Simulation summary

- indium gallium oxide (amorphous, 1 In per 1 Ga), O atom (neighbours Ga at 1.84 Å (which has 4 O), Ga at 1.85 Å (4 O), In at 2.39 Å (4 O); 3.16 Å from the defect) at an O vacancy holding one H (charge -1; as H on metal; the missing O was bonded to 3 In; nearest metals In at 1.6 Å, In at 2.1 Å, Ga at 3.1 Å, In at 3.5 Å and In at 3.6 Å): HSE06 ΔSCF on r²SCAN geometries (remark: not checked against measurements; a learned potential made the glass; it may ionize in a larger cell; metals trap two of the electrons, and in HSE06 such forms are almost never as stable as charge +1; without the cell's charged background, about 0.2 eV higher per unit of positive charge) O 1s core-level binding energy shift relative to the O average in the defect-free film -0.20 eV
- bare NiSi(010), in the setting Pnma, whose b is the shortest axis, O atom (in C3H5O; bonded to C, and to Si of the surface; accepting an H bond from O) of reacted EtCOOH (split into C3H5O (on Ni and Si) and OH (on Si)), coverage 0.89 per nm²: RPBE ΔSCF on r²SCAN+rVV10 geometries (remark: not checked against measurements; the thin slab distorts; the surface is metastable, as it has a lower form; other products may be lower) core-level O 1s binding-energy shift (relative to O bonded to C in gaseous EtCOOH, after adding the adsorbate-free surface's work function) -2.04 eV
- indium zinc oxide (amorphous, 1 In per 1 Zn), O atom (neighbours Zn at 1.98 Å (which has 4 O), Zn at 1.99 Å (4 O), In at 2.12 Å (6 O), In at 2.38 Å (6 O)), defect-free, quenched sample 3: r²SCAN ΔSCF (remark: not checked against measurements; a learned potential made the glass) O 1s core-level binding energy shift relative to the O average in the defect-free film -0.06 eV
- a-InGaZnO$_{4}$ obtained at a quenching rate of 3 K ps⁻¹, O atom (neighbours Zn at 1.84 Å (which has 4 O), Ga at 1.88 Å (5 O), In at 2.14 Å (6 O); 2.32 Å from the defect) at an O vacancy (charge 0; the missing O was bonded to 1 In, 1 Ga and 2 Zn; nearest metals Ga at 1.6 Å, Zn at 1.9 Å, Zn at 2.5 Å, In at 2.5 Å and Ga at 3.5 Å): r²SCAN ΔSCF (remark: not checked against measurements; a learned potential made the glass) O 1s core-level binding energy shift relative to the O average in the defect-free film -0.71 eV